Computed values

Hf<sub>2</sub>RuTiO<sub>8</sub> (Cmmm, orthorhombic) was studied in r2SCAN, where its calculated electronic band gap equals 0.36 eV.